Computed values

Crystal  Space group  Theory  S-wave velocity of the polycrystalline material [km s⁻¹]  Elastic Debye temperature θD [K]
V12Co3Pd  No. 202  MACE-MPA-0 (machine-learned potential)  3.051  435.6
Os4Si3Ge  No. 146  SevenNet-0 (machine-learned potential)  1.577  220.9
Na4CdHgSn2Se8  No. 111  PET-OMAD-S (machine-learned potential)  1.426  163.8
CoAg2Ni6Cu6  No. 42  MACE-MPA-0 (machine-learned potential)  2.521  364.0